First-principles data

r²SCAN gives Sc₈Sn₂Te in #12 a sizes of spin moments (with spin-orbit coupling, Sc) of 0.15 μB.
r²SCAN predicts that La₈Al₂Si in #12 has an electrons per atom (filled shells, Si 3p) of 2.8 and a band centre from the Fermi level (filled shells, Si 3p) of -2.09 eV.
r²SCAN gives SrCa3La2Sb2O12 in P1 an energy above hull of 0.0 meV/atom, a cohesive energy of 5.67 eV/atom, a density of 5.51 g/cm³ and a formation energy with spin-orbit coupling of -2.913 eV/atom.
r²SCAN predicts that Li₄AlRhO₆ in #5 has an electrons per atom (filled shells, Al 3p) of 0.6, a band centre from the Fermi level (filled shells, Al 3p) of -4.73 eV, an electrons per atom (filled shells, Rh 4d) of 6.7, a band centre from the Fermi level (filled shells, Rh 4d) of -4.34 eV, an electrons per atom (filled shells, O 2p) of 5.1 and a band centre from the Fermi level (filled shells, O 2p) of -3.24 eV.
r²SCAN gives Mo₄ZnGeC₂ in #187 an interband ε2 (0.5 eV) of 33, an interband ε2 (0.75 eV) of 38, an interband ε2 (1 eV) of 39, an interband ε2 (1.25 eV) of 35, an interband ε2 (1.5 eV) of 30 and an interband ε2 (2 eV) of 21.
r2SCAN shifted to the HSE06 gap predicts that Ra₂LaBiO₆ in #148 has an onset of direct absorption at 1 per μm of 4.06 eV, a calculated onset above band gap of 0.45 eV, an onset of direct absorption at 10 per μm of 4.32 eV, a direct absorption at 589 nm of 0.00 per μm and an efficiency of an ideal solar cell 0.5 μm thick by direct absorption of 0.1 %.
r2SCAN+rVV10 predicts that C₇H₁₁KO₉S in #2 has an elastic constant (C24) of 2.9 GPa, an elastic constant (C25) of -2.1 GPa, an elastic constant (C26) of 0.4 GPa, an elastic constant (C34) of 7.5 GPa, an elastic constant (C35) of -0.1 GPa and an elastic constant (C36) of -4.5 GPa.
r²SCAN predicts that CaRu₂Al₉ in #191 has a quadrupole coupling size (Ru) of 79.9 MHz and a highest NQR line (Ru) of 24.0 MHz.